Simulation summary

PET-OMAD-S (machine-learned potential) gives CaGa₂P₂ (P6₃/mmc, hexagonal) (P = 1 GPa) a minimum optical phonon frequency ω_min at the Γ point (imaginary modes negative) of 57.56 cm⁻¹. PBE predicts that CoCu (P6₃/mmc, hexagonal) has a minimum optical phonon frequency ω_min at the Γ point (imaginary modes negative) of 82.42 cm⁻¹.